vanadium disilicide (I4/mmm, #139), neutral vanadium antisite on the silicon site, supercell of 27 atoms
functional: DFT (LDA)
density of states within about 0.4 eV of the Fermi level: 0.490 states/eV per atom

Ir3TeS (R3, #146)
functional: DFT-r2SCAN
density of states within about 0.4 eV of the Fermi level: 0.654 states/eV per atom
energy of mixing from Ir3Te2 and Ir3S2 in the R32 structure: 25.22 meV/atom

IrSn2 (Fm-3m), Be substituting for Sn, 12.5% Be
functional: DFT-PBEsol
density of states within about 0.4 eV of the Fermi level: 0.492 states/eV per atom

TiTaCo3Cu (R3m, #160), scandium atom occupying a titanium lattice site, 1 out of 4
functional: DFT-r2SCAN
density of states within about 0.4 eV of the Fermi level: 1.227 states/eV per atom

Pd3Cu3In2 (Pmmm, #47), platinum atom occupying a palladium lattice site (site 2 of 3), 1 out of 12
functional: r2SCAN+SOC
density of states within about 0.4 eV of the Fermi level: 0.306 states/eV per atom

Hf4CN2 (I-4m2, #119), chlorine atom occupying a nitrogen lattice site (site 1 of 2), 1 out of 10
functional: DFT-r2SCAN
density of states within about 0.4 eV of the Fermi level: 0.448 states/eV per atom

sudovikovite (platinum(IV) selenide), silicon atom occupying a selenium lattice site, 1 out of 18
functional: r2SCAN+D3(BJ)
density of states within about 0.4 eV of the Fermi level: 0.181 states/eV per atom

Mo3VS6Se2 (Pm, #6)
functional: DFT (LDA)
density of states within about 0.4 eV of the Fermi level: 0.325 states/eV per atom